BaPdBi [P63/mmc] by r²SCAN+rVV10 => reflectivity (450 nm) 23 %, reflectivity (550 nm) 50 %, reflectivity (633 nm) 50 %, reflectivity (650 nm) 49 %
Mn3GeO6 [R3] by r²SCAN+U => first-order pressure coefficient of the electronic gap -7.3 meV/GPa, calculated dE_g/d ln V 1.32 eV, calculated rate of change of the minimum vertical gap with the natural logarithm of volume 1.47 eV, normalized volume derivative of the magnetic moment, (V/M)(dM/dV) 0.23, B 179 GPa
Ag2MgFeF7 weberite by r²SCAN+U => first-neighbor distance r(Fe–F) 1.93 angstrom, first-neighbor distance r(Mg–F) 1.95 angstrom, first-neighbor distance r(Ag–F) 2.35 angstrom
cubic SrMn7O12 by r²SCAN+U => ⟨V_Bader⟩(Sr) 14.1 Å³, ⟨V_Bader⟩(Mn) 8.0 Å³, ⟨V_Bader⟩(O) 11.2 Å³